Computed values

α-cristobalite SiO2(101) with 4.9 single silanols per nm², reaction O-SiMe2Cl* + H2O → O-SiMe2(OH)* + HCl (co-reactant's ligand exchange; following O-H* + SiMe2Cl2 → O-SiMe2Cl* + HCl; the grafted Si is bonded to one O of the surface), 1.63 nm² cell | transition-state theory on rev-vdW-DF2//r²SCAN+rVV10 (remark: r2SCAN+rVV10 missed its lab check on barriers; a higher saddle may lie on the way) | log10(kf/s⁻¹) at 300 °C starting from the adsorbed pre-reaction complex 1.9 | log10(kf/s⁻¹) at 400 °C starting from the adsorbed pre-reaction complex 3.2